Relaxed structures from a DFT study of Mg on In's site at the In core of the 90° Shockley partial in InP (F-43m)

They can include metastable forms and reference structures, such as a clean host or a free molecule. Learned potentials proposed many of the starting structures, and made any amorphous part.

The defect in the dipole's cell (In287MgP288, charge +1), relaxed in r2SCAN:
576
Lattice="20.4103 -20.5032 0.021 22.9027 20.5032 -0.0398 0 0 16.707" pbc="T T T"
In 23.618 -16.66 0.016
P 11.416 -10.67 0.025
In 30.702 -6.428 0.018
In 8.955 -6.313 0.02
P 30.784 -3.863 0.004
P 37.695 -3.931 -0.002
P 8.908 -3.769 0.027
In 3.971 -2.987 0.014
In 1.122 0.424 0.009
In 8.303 0.436 0.043
P 36.878 2.933 -0.007
P 17.415 6.43 -0.007
P 24.595 6.421 -0.01
P 31.881 6.36 0.039
In 19.821 7.272 -0.012
In 27.019 7.27 -0.002
In 34.306 7.252 -0.005
P 12.649 9.796 -0.016
P 19.833 9.822 -0.001
P 27.055 9.83 -0.006
In 15.043 10.632 0.027
In 22.233 10.689 -0.012
In 29.476 10.694 0.01
P 22.183 13.246 -0.015
P 29.453 13.254 -0.01
In 17.394 14.026 -0.006
In 24.589 14.102 -0.019
P 24.459 16.659 -0.034
In 19.641 17.492 -0.03
P 3.55 -0.445 0.078
In 31.866 3.783 0.111
P 15.007 13.177 0.084
In 33.187 -3.086 0.285
P 33.935 -0.617 0.9
P 36.007 -0.63 1.742
P 12.736 -3.754 1.935
In 11.487 0.64 1.906
In 12.675 -6.313 2.048
P 30.052 -0.497 2
P 22.94 -0.433 2.048
In 25.385 0.447 1.983
In 40.854 0.445 2.042
In 6.747 3.908 2.047
In 9.047 7.303 2.036
P 22.849 20.054 2.05
P 17.626 -17.511 2.091
In 20.036 -16.652 2.097
P 19.912 -14.098 2.094
P 27.075 -14.052 2.072
In 15.029 -13.272 2.1
In 22.316 -13.243 2.093
P 15.034 -10.693 2.094
P 22.284 -10.687 2.086
P 29.444 -10.664 2.076
In 31.855 -9.892 2.084
In 10.213 -9.76 2.116
In 17.46 -9.833 2.095
In 24.681 -9.821 2.086
P 31.845 -7.357 2.088
P 17.518 -7.265 2.096
P 24.721 -7.266 2.08
P 10.229 -7.179 2.1
In 19.943 -6.416 2.086
In 27.118 -6.418 2.079
P 20.101 -3.851 2.084
P 27.228 -3.861 2.068
P 5.224 -3.811 2.118
In 36.517 -3.142 2.101
In 15.212 -3.035 2.056
In 22.526 -2.975 2.07
In 29.625 -3.038 2.088
In 7.657 -2.933 2.107
P 15.758 -0.476 2.091
In 4.816 0.428 2.132
In 18.215 0.422 2.077
P 4.396 2.973 2.078
P 18.47 2.975 2.068
P 25.702 2.993 2.055
P 11.364 3.142 2.061
In 35.545 3.719 2.08
In 28.161 3.827 2.068
In 13.771 3.926 2.113
In 20.884 3.85 2.067
P 35.506 6.315 2.07
P 20.992 6.405 2.078
P 28.239 6.392 2.079
P 13.825 6.456 2.075
In 30.675 7.24 2.131
In 16.233 7.258 2.092
In 23.399 7.279 2.078
P 16.239 9.801 2.11
P 23.433 9.837 2.08
P 30.704 9.819 2.097
In 18.633 10.658 2.089
In 25.847 10.699 2.08
P 18.585 13.209 2.091
P 25.815 13.26 2.073
In 20.972 14.083 2.075
In 28.233 14.13 2.076
P 20.839 16.638 2.058
In 23.228 17.507 2.052
In 34.226 -6.538 2.219
P 7.285 -0.374 2.238
P 33.033 2.884 2.249
P 34.168 -4.001 2.407
In 32.354 0.417 2.647
P 12.329 -0.484 4.001
In 28.83 0.43 4.031
In 37.089 0.425 3.993
In 11.631 -2.998 4.094
P 26.444 -0.439 4.119
P 39.569 -0.44 4.059
In 21.758 0.436 4.146
P 22.067 2.985 4.15
P 36.85 2.967 4.149
In 39.29 3.834 4.132
In 24.494 3.856 4.143
P 10.24 6.526 4.136
P 24.439 16.648 4.147
In 19.641 17.524 4.134
P 21.229 -17.524 4.184
In 23.626 -16.663 4.188
P 16.275 -14.11 4.182
P 23.503 -14.109 4.182
In 18.695 -13.253 4.181
In 25.892 -13.246 4.18
P 11.418 -10.684 4.195
P 18.677 -10.693 4.176
P 25.851 -10.695 4.174
In 28.243 -9.862 4.169
In 13.835 -9.785 4.179
In 21.089 -9.837 4.174
P 21.142 -7.277 4.168
P 28.247 -7.323 4.17
P 13.864 -7.205 4.163
In 30.66 -6.59 4.182
In 16.307 -6.379 4.178
In 23.545 -6.406 4.166
In 9.028 -6.255 4.193
P 30.643 -4.067 4.16
P 37.706 -3.905 4.202
P 16.436 -3.804 4.18
P 23.689 -3.85 4.157
P 9.048 -3.646 4.201
In 3.94 -2.992 4.191
In 18.9 -2.988 4.165
In 26.093 -2.985 4.153
P 3.557 -0.446 4.174
P 19.306 -0.442 4.195
In 1.147 0.429 4.152
In 14.691 0.456 4.22
P 29.354 2.948 4.178
P 14.929 2.996 4.156
P 7.855 3.108 4.165
In 17.329 3.85 4.169
In 10.211 4.004 4.194
P 31.877 6.35 4.243
P 17.404 6.399 4.177
P 24.607 6.417 4.158
In 34.308 7.234 4.164
In 12.647 7.297 4.169
In 19.805 7.256 4.169
In 27.03 7.28 4.163
P 12.641 9.832 4.169
P 19.827 9.808 4.174
P 27.076 9.847 4.164
In 15.05 10.618 4.208
In 22.225 10.68 4.168
In 29.5 10.729 4.175
P 22.176 13.235 4.163
P 29.505 13.309 4.162
In 17.396 14.044 4.186
In 24.58 14.094 4.158
In 31.85 3.772 4.331
P 15.027 13.154 4.261
In 8.348 0.59 4.396
In 32.929 -3.123 4.485
P 32.255 -0.634 5.124
In 10.813 0.594 5.737
P 30.175 -0.63 5.942
P 36.126 -0.503 6.138
In 40.827 0.429 6.15
P 17.532 -7.261 6.249
P 20.11 -3.853 6.242
In 29.586 -3.124 6.233
In 22.531 -2.979 6.245
P 22.933 -0.436 6.23
In 25.346 0.462 6.227
P 11.42 3.047 6.198
P 25.681 3.004 6.242
In 20.893 3.844 6.243
In 28.125 3.856 6.237
P 13.83 6.43 6.24
In 9.046 7.304 6.242
In 23.404 7.27 6.247
P 25.804 13.242 6.245
In 20.975 14.095 6.248
In 28.22 14.101 6.245
P 20.836 16.653 6.227
In 23.225 17.521 6.232
P 22.861 20.071 6.198
P 17.601 -17.523 6.264
In 20.019 -16.667 6.27
P 19.901 -14.11 6.271
P 27.073 -14.061 6.283
In 22.307 -13.255 6.271
In 15.073 -13.232 6.273
P 15.055 -10.667 6.263
P 22.276 -10.697 6.265
P 29.443 -10.66 6.264
In 31.851 -9.872 6.285
In 10.217 -9.774 6.284
In 17.479 -9.823 6.262
In 24.672 -9.829 6.259
P 24.708 -7.276 6.257
P 31.845 -7.334 6.294
P 10.229 -7.188 6.283
In 19.955 -6.412 6.253
In 27.107 -6.445 6.26
In 12.672 -6.325 6.273
P 27.193 -3.892 6.253
P 5.201 -3.848 6.271
P 12.739 -3.735 6.292
In 36.509 -3.05 6.275
In 7.614 -2.936 6.272
In 15.241 -2.936 6.29
P 6.998 -0.439 6.328
In 4.625 0.422 6.306
In 18.11 0.429 6.296
P 4.37 2.979 6.268
P 18.485 2.972 6.251
In 35.638 3.842 6.279
In 6.733 3.893 6.28
In 13.803 3.884 6.256
P 20.997 6.402 6.252
P 28.228 6.414 6.259
P 35.555 6.401 6.255
In 16.229 7.255 6.272
In 30.662 7.265 6.306
P 16.241 9.799 6.294
P 23.433 9.828 6.253
P 30.699 9.837 6.271
In 18.636 10.652 6.263
In 25.846 10.683 6.252
P 18.595 13.201 6.264
In 34.237 -6.527 6.364
P 15.651 -0.39 6.399
P 33.217 2.938 6.431
P 34.192 -3.985 6.482
In 33.847 0.464 6.821
P 10.55 -0.451 8.076
P 26.639 -0.428 8.241
In 29.129 0.439 8.182
In 37.366 0.402 8.171
In 28.267 -9.804 8.348
P 21.141 -7.269 8.345
P 13.897 -7.24 8.337
In 16.335 -6.41 8.343
In 23.547 -6.4 8.346
P 16.488 -3.852 8.331
P 23.7 -3.837 8.335
In 18.931 -2.997 8.336
In 26.105 -2.956 8.333
In 11.265 -2.925 8.278
P 19.369 -0.461 8.316
P 39.754 -0.455 8.285
In 21.771 0.442 8.31
P 36.878 2.932 8.347
P 7.923 2.981 8.337
P 22.074 2.989 8.333
P 29.387 2.979 8.305
P 15.003 3.1 8.336
In 39.294 3.845 8.328
In 10.274 3.905 8.297
In 17.377 3.906 8.341
In 24.492 3.869 8.332
P 24.599 6.422 8.342
P 10.246 6.45 8.308
In 34.306 7.248 8.348
In 12.645 7.263 8.328
In 19.835 7.287 8.343
P 12.645 9.8 8.337
P 27.053 9.828 8.347
In 22.24 10.697 8.342
P 29.441 13.245 8.344
P 22.185 13.252 8.338
In 17.394 14.028 8.348
In 24.591 14.105 8.335
P 24.458 16.66 8.32
In 19.642 17.493 8.324
P 21.213 -17.527 8.363
In 23.605 -16.66 8.372
P 16.28 -14.1 8.365
P 23.504 -14.101 8.362
In 18.7 -13.246 8.362
In 25.883 -13.199 8.355
P 11.416 -10.673 8.379
P 18.676 -10.685 8.354
P 25.869 -10.65 8.351
In 13.843 -9.811 8.357
In 21.089 -9.83 8.353
P 28.3 -7.253 8.351
In 8.954 -6.376 8.376
In 30.702 -6.427 8.371
P 30.784 -3.861 8.358
P 37.695 -3.929 8.352
P 8.848 -3.82 8.38
In 3.968 -2.984 8.37
P 3.544 -0.444 8.434
In 1.116 0.423 8.364
In 8.163 0.405 8.418
P 17.442 6.446 8.353
P 31.881 6.36 8.392
In 27.021 7.269 8.351
P 19.843 9.835 8.353
In 15.041 10.633 8.382
In 29.474 10.684 8.363
P 15.007 13.179 8.438
In 14.526 0.589 8.533
In 31.866 3.782 8.464
In 33.187 -3.086 8.639
P 33.935 -0.616 9.254
In 12.047 0.597 9.837
P 36.007 -0.629 10.096
P 12.755 -3.722 10.289
In 25.4 0.45 10.329
P 17.625 -17.512 10.448
P 19.911 -14.099 10.45
P 27.076 -14.061 10.426
In 22.314 -13.243 10.45
P 15.037 -10.698 10.449
P 22.284 -10.686 10.441
P 29.442 -10.667 10.428
In 31.853 -9.889 10.437
In 17.464 -9.839 10.444
In 24.679 -9.818 10.441
P 31.844 -7.354 10.442
P 17.525 -7.273 10.439
P 24.719 -7.262 10.434
In 19.948 -6.418 10.435
In 27.117 -6.413 10.435
In 12.676 -6.306 10.393
P 20.112 -3.855 10.428
P 27.226 -3.856 10.423
In 22.532 -2.972 10.419
In 29.624 -3.036 10.442
In 15.278 -2.949 10.396
P 15.919 -0.458 10.42
P 30.048 -0.495 10.353
P 22.963 -0.431 10.383
In 18.285 0.425 10.425
In 40.859 0.444 10.4
P 4.385 2.972 10.433
P 11.423 3.045 10.375
P 18.512 2.98 10.422
P 25.708 2.997 10.409
In 35.545 3.718 10.434
In 28.165 3.829 10.422
In 6.742 3.896 10.397
In 20.906 3.858 10.425
In 13.779 3.954 10.387
P 35.505 6.314 10.425
P 21.007 6.413 10.431
P 28.242 6.395 10.433
P 13.84 6.483 10.43
In 9.049 7.299 10.381
In 16.245 7.273 10.438
In 23.409 7.285 10.433
P 23.438 9.842 10.433
In 18.638 10.667 10.442
In 25.851 10.7 10.436
P 18.588 13.217 10.445
P 25.815 13.26 10.427
In 20.975 14.088 10.43
In 28.233 14.125 10.438
P 20.841 16.643 10.413
In 23.23 17.51 10.408
P 22.858 20.057 10.415
In 20.035 -16.653 10.456
In 15.029 -13.275 10.454
In 10.217 -9.765 10.474
P 10.234 -7.179 10.462
P 5.227 -3.818 10.468
In 36.516 -3.141 10.455
In 7.654 -2.929 10.518
In 4.786 0.426 10.506
In 30.677 7.242 10.486
P 16.246 9.814 10.464
P 30.707 9.822 10.452
In 34.226 -6.536 10.573
P 7.241 -0.387 10.639
P 33.031 2.884 10.602
P 34.167 -4 10.761
In 32.351 0.417 11
P 12.32 -0.416 12.23
In 37.089 0.426 12.347
P 39.569 -0.44 12.414
In 28.829 0.432 12.387
In 10.238 3.969 12.446
P 21.231 -17.524 12.542
In 23.628 -16.663 12.547
P 16.275 -14.11 12.537
P 23.504 -14.109 12.537
In 18.695 -13.252 12.536
In 25.893 -13.246 12.528
P 18.676 -10.692 12.531
P 25.85 -10.695 12.527
In 28.243 -9.862 12.521
In 13.834 -9.777 12.527
In 21.088 -9.835 12.529
P 21.14 -7.275 12.523
P 28.246 -7.322 12.523
P 13.863 -7.196 12.508
In 30.659 -6.589 12.537
In 16.314 -6.393 12.519
In 23.543 -6.403 12.52
P 30.641 -4.066 12.515
P 16.457 -3.829 12.509
P 23.688 -3.845 12.512
In 3.946 -2.993 12.548
In 18.915 -2.995 12.511
In 26.092 -2.98 12.509
In 11.675 -2.911 12.474
P 19.413 -0.462 12.521
P 26.442 -0.434 12.477
In 1.156 0.43 12.523
In 14.712 0.411 12.463
In 21.831 0.439 12.503
P 29.355 2.95 12.534
P 14.933 2.975 12.452
P 22.086 2.991 12.511
P 36.849 2.968 12.504
P 7.87 3.094 12.504
In 17.32 3.842 12.492
In 39.29 3.834 12.488
In 24.507 3.863 12.502
P 17.411 6.395 12.522
P 24.615 6.423 12.515
P 10.246 6.503 12.469
In 34.309 7.237 12.52
In 12.643 7.304 12.509
In 19.808 7.257 12.516
In 27.037 7.285 12.519
P 12.639 9.838 12.523
P 19.83 9.809 12.525
P 27.081 9.852 12.519
In 22.227 10.682 12.521
In 29.505 10.736 12.532
P 22.178 13.237 12.517
P 29.514 13.316 12.519
In 17.396 14.045 12.539
In 24.582 14.095 12.514
P 24.443 16.65 12.5
In 19.642 17.525 12.489
P 11.419 -10.681 12.554
In 9.04 -6.239 12.559
P 37.706 -3.904 12.557
P 9.079 -3.633 12.567
P 3.568 -0.446 12.565
P 31.877 6.352 12.598
In 15.05 10.621 12.558
P 15.028 13.157 12.615
In 31.85 3.774 12.686
In 32.928 -3.123 12.839
In 8.366 0.578 12.767
P 32.253 -0.634 13.478
In 10.872 0.648 14.03
P 30.173 -0.63 14.298
P 36.124 -0.503 14.49
In 40.825 0.43 14.505
P 11.409 3.098 14.52
In 13.783 3.898 14.496
P 17.603 -17.522 14.619
In 20.021 -16.665 14.627
P 19.901 -14.108 14.627
P 27.079 -14.059 14.63
In 22.307 -13.253 14.625
In 15.071 -13.227 14.625
P 15.051 -10.662 14.613
P 22.275 -10.694 14.62
P 29.446 -10.667 14.612
In 31.851 -9.872 14.639
In 10.219 -9.756 14.641
In 17.477 -9.822 14.617
In 24.671 -9.828 14.612
P 17.529 -7.261 14.605
P 24.706 -7.274 14.611
P 31.845 -7.334 14.649
P 10.238 -7.173 14.645
In 19.951 -6.414 14.609
In 27.106 -6.445 14.614
In 12.677 -6.28 14.614
P 20.109 -3.854 14.6
P 27.191 -3.892 14.608
P 5.209 -3.842 14.622
In 29.584 -3.124 14.588
In 36.509 -3.05 14.628
In 15.226 -3.038 14.617
In 22.532 -2.978 14.603
P 15.779 -0.485 14.591
P 22.947 -0.437 14.611
In 18.234 0.423 14.582
In 25.358 0.463 14.596
P 4.389 2.979 14.621
P 18.474 2.976 14.594
P 25.686 3.007 14.603
In 20.89 3.847 14.595
In 35.638 3.843 14.633
In 6.752 3.897 14.614
In 28.128 3.859 14.595
P 13.835 6.437 14.583
P 20.995 6.403 14.605
P 28.231 6.417 14.615
P 35.555 6.402 14.61
In 9.054 7.295 14.571
In 16.232 7.26 14.604
In 23.404 7.271 14.601
P 16.243 9.802 14.645
P 23.433 9.829 14.607
P 30.703 9.843 14.627
In 18.638 10.652 14.614
In 25.847 10.686 14.607
P 18.595 13.201 14.617
P 25.807 13.244 14.599
In 20.976 14.094 14.602
In 28.224 14.107 14.603
P 20.837 16.652 14.581
In 23.227 17.52 14.586
P 22.857 20.07 14.557
In 34.237 -6.527 14.718
P 12.742 -3.713 14.652
In 7.637 -2.959 14.662
P 7.057 -0.448 14.725
In 4.675 0.425 14.686
In 30.664 7.271 14.662
P 34.191 -3.985 14.836
P 33.217 2.939 14.784
In 33.845 0.464 15.174
P 10.78 -0.397 16.466
In 29.13 0.438 16.541
In 37.363 0.402 16.523
Mg 11.314 -2.908 16.647
P 39.749 -0.457 16.637
P 26.641 -0.431 16.608
In 10.259 3.94 16.611
P 21.223 -17.525 16.716
P 16.279 -14.096 16.717
P 23.509 -14.101 16.713
In 18.698 -13.242 16.716
In 25.886 -13.198 16.702
P 18.673 -10.681 16.711
P 25.87 -10.65 16.702
In 13.841 -9.802 16.708
In 21.087 -9.828 16.708
In 28.27 -9.81 16.697
P 21.138 -7.267 16.703
P 28.302 -7.258 16.703
P 13.888 -7.235 16.684
In 16.328 -6.417 16.701
In 23.545 -6.401 16.701
P 16.481 -3.854 16.696
P 23.697 -3.839 16.693
In 18.924 -3.007 16.693
In 26.103 -2.958 16.69
P 19.344 -0.461 16.691
In 21.76 0.438 16.681
In 15.086 0.657 16.681
P 7.928 2.996 16.688
P 22.062 2.986 16.687
P 29.389 2.978 16.661
P 14.905 3.134 16.67
In 39.293 3.849 16.681
In 17.358 3.894 16.684
In 24.485 3.868 16.688
P 10.246 6.473 16.661
In 12.649 7.26 16.674
